First-principles data

Formula & Functional & Remark & Decadic logarithm of the forward rate coefficient in s⁻¹ at 200 °C & Decadic logarithm of the forward rate coefficient in s⁻¹ at 300 °C & Decadic logarithm of the forward rate coefficient in s⁻¹ at 400 °C & log10 of the site-normalized backward rate constant in s⁻¹ at unit coverages, 300 °C & log10 of the reactive sticking probability at 300 °C \\
\hline
the reaction H2O* → OH* + H* on Ru(10-11) & harmonic transition-state theory on optB88-vdW//rev-vdW-DF2 & the same calculation in rev-vdW-DF2 missed its lab check on barriers & 6.7 & 7.6 & 8.3 & 1.3 & -1.9 \\